Calculated properties

* gas-phase fragmentation reaction [PdO(OH)]⁺ → [OH]⁺ + PdO: ωB97M-V//ωB97X-D3(BJ) (remark: not checked against measurements; spin-contaminated) fragmentation energy at 0 K 5.54 eV